Calculated properties

Within r2SCAN-L, IrRhP2S2 (P2_1, #4) (remark: doubtful) is found to have a hole effective mass (harmonic mean over directions) of 0.671 m₀.
Within HLE17, Y2InTaO7 (Ama2) is found to have a hole effective mass (harmonic mean over directions) of 2.373 m₀.
Within SCAN+rVV10, Ga4PAs2Sb (P-42m) is found to have a hole effective mass (harmonic mean over directions) of 0.084 m₀.
In2AlPSb2 (Cm, #8) was studied in PBEsol (remark: doubtful: the gap is so narrow that the bands may be inverted), where its hole effective mass (harmonic mean over directions) equals 0.063 m₀.
Within r2SCAN+D3(BJ), Sn4SSe7 (P3m1) is found to have a hole effective mass (harmonic mean over directions) of 0.556 m₀.
Within TM, Ga3Al2As4Sb (R3m) (remark: doubtful: the cell isn't fully relaxed) is found to have a hole effective mass (harmonic mean over directions) of 0.169 m₀.
Within WC, KLiTlSb (R3m, #160) (remark: doubtful: the gap is so narrow that the bands may be inverted) is found to have a hole effective mass (harmonic mean over directions) of 0.394 m₀.
YAgS2 (P2/m, #10) was studied in WC, where its hole effective mass (harmonic mean over directions) equals 0.391 m₀.
Within HISS, B2Al2NAsP2 (C2, #5) is found to have a hole effective mass (harmonic mean over directions) of 0.349 m₀ and a ΔH_mix relative to B2Al2NP3 (C2) and B2Al2NAs3 (C2) of -19.50 meV/atom.
MgSiPSb (I212121) was studied in r2SCAN+D4+SOC, where its hole effective mass (harmonic mean over directions) equals 0.302 m₀.
Within MGGAC, K2ZrTeO6 (Fm-3m, #225) (remark: doubtful) is found to have a hole effective mass (harmonic mean over directions) of 1.474 m₀.
Rb3AuI2 (Immm) was studied in LAK, where its hole effective mass (harmonic mean over directions) equals 3.712 m₀.
LuAuOSe (Cmme, #67) was studied in r²SCAN, where its hole effective mass (harmonic mean over directions) equals 0.284 m₀.
Within MS-B86bl, BaSn2Te3 (P-3m1, #164) is found to have a hole effective mass (harmonic mean over directions) of 0.211 m₀.
Within r2SCAN+SOC, RbCsAg3AuAs2 (Cm, #8) is found to have a hole effective mass (harmonic mean over directions) of 0.363 m₀.
Ba2TiOS3 (Immm, #71) was studied in r2SCAN+D3(BJ), where its hole effective mass (harmonic mean over directions) equals 0.632 m₀.
ordered LiIn0.5Ga0.5Te2 (I-4, #82) was studied in SCAN+rVV10, where its hole effective mass (harmonic mean over directions) equals 0.383 m₀.
Within PBEsol, BiSbO4 (Cmc2_1, #36) (remark: doubtful) is found to have a hole effective mass (harmonic mean over directions) of 1.638 m₀.
Within LDA, ordered RbTa0.5Nb0.5O3 (R3m, #160) (remark: doubtful) is found to have a hole effective mass (harmonic mean over directions) of 1.403 m₀.
Within LDA, Rb2NaAlH6 (Fm-3m, #225) is found to have a hole effective mass (harmonic mean over directions) of 0.875 m₀.
Within r²SCAN, Sr3GeO (Imma, #74) is found to have a hole effective mass (harmonic mean over directions) of 0.130 m₀.
Ca2GeSe3 (P-3m1) was studied in OFR2, where its hole effective mass (harmonic mean over directions) equals 0.637 m₀.
Sn2Ge2Se3Te (Pm) was studied in rVV10, where its hole effective mass (harmonic mean over directions) equals 0.333 m₀, its arithmetic mean of the Voigt and Reuss shear moduli equals 14.34 GPa, its E_VRH equals 36.45 GPa and its Poisson's ratio (Voigt–Reuss–Hill average) equals 0.271.
Within r²SCAN, ordered InAl0.75Ga0.25O3 (P-1, #2) (remark: doubtful) is found to have a hole effective mass (harmonic mean over directions) of 2.689 m₀.
Within optB86b-vdW, As2STeSe (P2/m) (remark: doubtful) is found to have a hole effective mass (harmonic mean over directions) of 0.326 m₀.
ordered In0.4Sc0.6N (R3m, #160) was studied in r²SCAN, where its hole effective mass (harmonic mean over directions) equals 0.789 m₀.
Rb4K4SeS3 (Pm) was studied in r2SCAN+D3(BJ)-ATM, where its hole effective mass (harmonic mean over directions) equals 1.726 m₀ and its ΔH_mix relative to RbKS (Pnma) and RbKSe (Pnma) equals 1.926 meV/atom.
SnPbSi2O8 (C2/m, #12) was studied in LDA, where its hole effective mass (harmonic mean over directions) equals 1.390 m₀.
SrMg5As4 (P-3m1, #164) was studied in r²SCAN, where its hole effective mass (harmonic mean over directions) equals 0.270 m₀, its arithmetic mean of the Voigt and Reuss shear moduli equals 30.62 GPa, its E_VRH equals 77.68 GPa, its second-order elastic constant C11 equals 103.4 GPa and its second-order elastic constant C12 equals 45.23 GPa.
Within HSE06, KRhSe2 (P-3m1, #164) (remark: doubtful) is found to have a hole effective mass (harmonic mean over directions) of 1.158 m₀.
Within HLE17, ordered Sc0.5Ga0.25Al0.25N (P4/mmm, #123) is found to have a hole effective mass (harmonic mean over directions) of 0.313 m₀.
Within r²SCAN, CaLaAsSe (R3m, #160) is found to have a hole effective mass (harmonic mean over directions) of 0.681 m₀.